DFT results

With hybrid DFT (HSE06), we obtain for a complex of a Zr-on-Al substitution and a Zn-on-Al substitution in alpha-aluminium oxide (charge +1, spin 1/2, about C1 symmetry, nucleus: Al with 6 O at 1.85 to 2.02 Å, 2.02 Å from the atom with the most spin) (remark: the isotropic part lacks core polarization) a smallest-magnitude principal value of the ²⁷Al hyperfine tensor of -7.47 MHz, a principal ²⁷Al hyperfine coupling of second-largest magnitude of -9.68 MHz and a ²⁷Al principal hyperfine constant A_ii (largest in magnitude) of -10.0 MHz.

Calculations on Be on Al's site next to Ge on Al's site in wurtzite AlN [P63mc] (charge -1, spin 1/2, about Cs symmetry, nucleus: Al with 4 N at 1.89 to 1.91 Å, 2.94 Å from the atom with the most spin, mean of 2 alike, the lower in isotropic coupling's size of 2 such) with hybrid DFT (HSE06) (remark: this charge is never the stable one; the isotropic part lacks core polarization) yield a smallest-magnitude principal value of the ²⁷Al hyperfine tensor of -7.69 MHz, a principal ²⁷Al hyperfine coupling of second-largest magnitude of -8.46 MHz and a ²⁷Al principal hyperfine constant A_ii (largest in magnitude) of -8.82 MHz.